Computed values

Hf2TiRh2NiAl3 (space group Amm2) was studied in vdW-DF, where its density of states within about 0.4 eV of the Fermi level equals 0.520 states/eV per atom.